r2SCAN+rVV10 gives H₂S on the clean C(100) (2×1) surface, dimers symmetric (molecular adsorbate, areal density 0.99 nm⁻²) (remark: a lower magnetic state wasn't used; at best metastable, as a reacted form is lower in r2SCAN+rVV10) a shortest nonbonded distance from adsorbate S to surface C of 3.17 Å and a largest change in S-H bond length on adsorption of 0.003 Å.